DFT results

We ran r²SCAN on triclinic As1 F7 Sr1 (#2) and found that its mean electron effective mass is 1.00 electron masses.